When a freestanding (011)-oriented monoclinic HfO$_{2}$ (P21/c) thin film with a thickness of 8 cation layers (each face with 3 O exchanged for NH per 37 Å²) is calculated with HSE06 on r2SCAN+rVV10 geometries (remark: not checked against measurements), the specific surface energy (mean of both faces, relative to the crystal and free NH3 and H2O at 0 K) is 2.74 J/m², the ΔE vs. bulk m-phase (P21/c) and free NH$_{3}$ and H$_{2}$O at 0 K is 795.8 meV per cation and the ΔE$_{rxn}$ of the bare slab with NH$_{3}$, evolving H$_{2}$O, per O exchanged for NH (negative if exothermic) is 0.874 eV.